Simulation summary

r2SCAN+rVV10 run on monolayer h-BN, etch step F2(g) → F (near the surface, with no covalent bond to it) + F (on 1 B) (F2 breaking its F-F bond), lateral cell size: 1.35 nm² finished: TS bond distance of the F–F bond cleaved in the reaction = 1.76 Å
r2SCAN+rVV10 run on Si0.5Ge0.5(100)-(2×1), with one F on each dimer atom, etch step F2(g) → F (on a further Ge) + F (on its neighbour Si and the site's own Ge), with the surface's Si-Ge (the named bond) parted (the first reaction of F2 near the Ge-Si back bond of (*Si)2(*SiF)GeF), at a site where one Si atom starts bonded to Si at 2.35, Ge at 2.39, Ge at 2.40, Ge at 2.40 Å, 1.22 nm² cell (remark: one random arrangement of the alloy) finished: F-F distance at the transition state, a bond that the reaction breaks = 1.44 Å, ν_imag of the transition state (lower bound) = 137 cm⁻¹